First-principles data

Within HSE06, an Ag-for-Zr substitution in zircon (ZrSiO4) (1/6 substitution) (remark: doubtful: it includes the strain energy of another functional's geometry) is found to have a ΔE_sub of 16.49 eV. An Al-for-Co substitution in rhombohedral Sc4IrCo2 (space group R-3m) (1/8 substitution) was studied in HSE06, where its ΔE_sub equals -1.07 eV. Within HSE06, an Au-for-Cd substitution (next to 4 Se) in monoclinic Cd3Zn2Se2Te3 (space group Cm) (1/9 substitution) (remark: doubtful: it includes the strain energy of another functional's geometry) is found to have a ΔE_sub of 2.51 eV. Within HSE06, a Pt-for-vanadium substitution in L12 VIr3 (1/8 substitution) is found to have a ΔE_sub of 3.05 eV. Sb substituting for Te in CuZn2GaTe4 (space group I-42m) (1 in 16) was studied in PBEsol+D3(BJ) (remark: doubtful: it includes the strain energy of another functional's geometry), where its ΔE_sub equals 1.04 eV. A Ta-for-Pt substitution in L1₂-ordered Pt3Ag (1/24 substitution) was studied in SevenNet-l3i5 (machine-learned potential), where its ΔE_sub equals -2.19 eV. Within r²SCAN+SOC, Zn substituting for Al in YCu2Al3 (space group P6/mmm) (1 in 18) (remark: doubtful: it includes the strain energy of another functional's geometry) is found to have a ΔE_sub of -0.01 eV. Cu substituting for Pt in orthorhombic PtSi (space group Pnma) (1 in 16) was studied in r²SCAN+SOC (remark: doubtful: it includes the strain energy of another functional's geometry), where its ΔE_sub equals 1.54 eV. Within r2SCAN, Nb substituting for Ta (site 3 of 4) in Ta4V2C3 (space group P3m1) (1 in 16) is found to have a ΔE_sub of 0.17 eV. A Pb-for-In substitution (next to 2 As and 2 P) in orthorhombic InGa3P2As2 (space group Pmm2) (1/4 substitution) was studied in r2SCAN, where its ΔE_sub equals 1.76 eV. Within HSE06, a Zr-for-Y substitution (next to 3 Bi, 2 Ga and 10 Y) in hexagonal Y10Ga3Bi3 (space group P-62m) (1/20 substitution) is found to have a ΔE_sub of 0.93 eV. Within r²SCAN+D3(BJ)-ATM, Li substituting for Au in Ta2AuAl (space group Immm) (1 in 9) is found to have a ΔE_sub of 1.72 eV. Sn substituting for Ga (14-fold site) in Rh2NiGa3 (space group P4/mmm) (1 in 12) was studied in LDA (remark: doubtful: it includes the strain energy of another functional's geometry), where its ΔE_sub equals 0.94 eV. Within HSE06, a Zn-for-Pt substitution (site 2 of 2) in Fe3C-type Pt3Si (1/24 substitution) (remark: doubtful: it includes the strain energy of another functional's geometry) is found to have a ΔE_sub of 0.38 eV. A Cr-for-Mn substitution in tetragonal Sc2TiMnSi2 (space group P-4m2) (1/4 substitution) was studied in r2SCAN (remark: doubtful), where its ΔE_sub equals 0.42 eV. Se substituting for O in Cu6ZnO8 (space group I4/mmm) (1 in 16) was studied in SevenNet-0 (machine-learned potential), where its ΔE_sub equals 2.13 eV. Within PBEsol, a Be-for-Ga substitution (site 2 of 2) in alpha′-gallium(III) sulfide (space group Cc) (1/12 substitution) is found to have a ΔE_sub of 0.39 eV. Within GAM, an In-for-Hg substitution in cubic mercury chromite (HgCr2O4) (space group Fd-3m) (1/4 substitution) (remark: doubtful: it includes the strain energy of another functional's geometry) is found to have a ΔE_sub of -1.91 eV. Within r²SCAN+D3(BJ), Si substituting for C in Y2CBr2 (space group R-3m) (1 in 7) is found to have a ΔE_sub of 0.64 eV. Within AM05, a Mg-for-Ni substitution in trigonal Ni2In3 (space group P-3m1) (1/12 substitution) (remark: doubtful: it includes the strain energy of another functional's geometry) is found to have a ΔE_sub of 0.90 eV. Cr substituting for W in WTi2SiC4 (space group P3m1) (1 in 4) was studied in MS-B86bl (remark: doubtful: it includes the strain energy of another functional's geometry), where its ΔE_sub equals -0.83 eV. A Se-for-Te substitution (site 1 of 2) in mitrofanovite Pt3Te4 (1/16 substitution) was studied in PBEsol, where its ΔE_sub equals 0.12 eV. An As-for-O substitution in cubic lithium oxide (Li2O) (space group Fm-3m) (1/16 substitution) was studied in MACE-MPA-0 (machine-learned potential), where its ΔE_sub equals 6.99 eV. Within PET-MAD-S 1.6 (machine-learned potential), a Ca-for-Ta substitution (12-fold site) in tetragonal Ta3B2 (space group P4/mbm) (1/18 substitution) is found to have a ΔE_sub of 3.64 eV.